{"compound": "Ba5 F1 O12 V3 (0001) surface", "space_group": "P63/m, #176", "system": "top layer a half layer of Ba, then 3 O, from the bulk band edges", "method": "r²SCAN", "CBM depth below vacuum [eV]": 1.25}
{"compound": "N6 Sr1 (011) surface", "space_group": "Fddd, #70", "system": "top layer N, then N, N and Sr, from the bulk band edges", "method": "HSE", "CBM depth below vacuum [eV]": 2.23}
{"compound": "K4 Na2 O15 Si6 (10-1) surface", "space_group": "C2/c, #15", "system": "top layer Na, then O, from the bulk band edges", "method": "r²SCAN", "CBM depth below vacuum [eV]": -0.61}
{"compound": "Nd1 Te2 Tl1 (10-14) surface", "space_group": "R-3m, #166", "system": "top layer Te, then TlNd, from the bulk band edges", "method": "HSE", "remark": "4f levels left out", "CBM depth below vacuum [eV]": 3.23}
{"compound": "As2 Mn3 O8 (10-4) surface", "space_group": "P21/c, #14", "system": "top layer a half layer of O, then a half layer of O and O, from the bulk band edges", "method": "r²SCAN+U", "CBM depth below vacuum [eV]": 4.60}
{"compound": "SbOF3", "space_group": "P-1", "system": "(001) surface, ending in F over F, from the bulk band edges", "method": "HSE", "CBM depth below vacuum [eV]": 6.33}
{"compound": "Cr1 In1 S4 Zn1 (110) surface", "space_group": "Imma, #74", "system": "top layer a half layer of Zn, then S, from the bulk band edges", "method": "HSE", "CBM depth below vacuum [eV]": 4.22}
{"compound": "N2 Pr4 Te3 (011) surface", "space_group": "Pnma, #62", "system": "top layer Te, then Pr, from the bulk band edges", "method": "HSE", "remark": "4f levels left out", "CBM depth below vacuum [eV]": 3.38}
{"compound": "C6H12N2O6P2Zn2 (10-1) surface", "space_group": "P21/c, #14", "system": "top layer H, then a half layer of C, N and OH, from the bulk band edges", "method": "r²SCAN+rVV10", "CBM depth below vacuum [eV]": 0.61}
{"compound": "Ba1 Mn1 O4 Rb1 (101) surface", "space_group": "Pnma, #62", "system": "top layer 2 O, then Rb, from the bulk band edges", "method": "HSE", "CBM depth below vacuum [eV]": 1.93}
{"compound": "C9H9ClCuN5 (011) surface", "space_group": "P-1, #2", "system": "top layer H, then H and CH, from the bulk band edges", "method": "r²SCAN+rVV10", "CBM depth below vacuum [eV]": 3.10}
{"compound": "Zn2SiO4 phase II (001) surface", "system": "top layer 2 O, then a half layer of Zn and Si, from the bulk band edges", "method": "r²SCAN", "CBM depth below vacuum [eV]": 4.24}
{"compound": "As1 Sb1 Te3 (001) surface", "space_group": "C2/m, #12", "system": "top layer As, then Te, from the bulk band edges", "method": "HSE", "CBM depth below vacuum [eV]": 4.25}
{"compound": "Ag2 F6 Ni1 Sr1 (001) surface", "space_group": "P21/c, #14", "system": "top layer 2 F, then SrNi, from the bulk band edges", "method": "HSE", "CBM depth below vacuum [eV]": 2.87}
{"compound": "O12 Y4 Zr3 (10-2) surface", "space_group": "P1, #1", "system": "top layer 2 O, then 4 O, from the bulk band edges", "method": "HSE", "CBM depth below vacuum [eV]": 1.36}
{"compound": "H10 Mg3 Rb4 (001) surface", "space_group": "Cmce, #64", "system": "top layer a half layer of H, then Mg, from the bulk band edges", "method": "HSE", "CBM depth below vacuum [eV]": 1.04}
{"compound": "PbSnS3", "space_group": "Pnma", "system": "(001) surface, ending in S over Pb, from the bulk band edges", "method": "r²SCAN+rVV10", "CBM depth below vacuum [eV]": 4.42}
{"compound": "CdZnSe2", "space_group": "Cm", "system": "(010) surface, ending in CdZnSe2 over CdZnSe2, from the bulk band edges", "method": "HSE", "CBM depth below vacuum [eV]": 4.30}
{"compound": "NASICON-type MnTi4(PO4)6 (01-12) surface", "system": "top layer P, then 2 O, from the bulk band edges", "method": "r²SCAN+U", "CBM depth below vacuum [eV]": 6.51}
{"compound": "PbSnTe2", "space_group": "R-3m", "system": "(0001) surface, ending in half a plane of Sn over Te, from the bulk band edges", "method": "r²SCAN+rVV10", "CBM depth below vacuum [eV]": 3.77}
{"compound": "C1 Si1 (10-10) surface", "space_group": "P63mc, #186", "system": "top layer C1 Si1 (out of Si5C5), then Si4C4 (out of Si5C5) and Si6C6, from the bulk band edges", "method": "r²SCAN", "CBM depth below vacuum [eV]": 3.54, "experiment": "C1 Si1 (6H, P63mc): electron affinity 3.7 eV (300 K)"}
{"compound": "MgZnSn2As4", "space_group": "I-4", "system": "(110) surface, ending in ZnSnAs2 over As, from the bulk band edges", "method": "HSE", "CBM depth below vacuum [eV]": 4.50}
{"compound": "Ba1 O11 Ta2 V2 (10-14) surface", "space_group": "R-3m, #166", "system": "top layer a half layer of Ta2O6, then V, from the bulk band edges", "method": "r²SCAN", "CBM depth below vacuum [eV]": 5.24}
{"compound": "β-NaCaAlF6 (10-10) surface", "system": "top layer F, then F, F and NaCaAl, from the bulk band edges", "method": "r²SCAN", "CBM depth below vacuum [eV]": 1.63}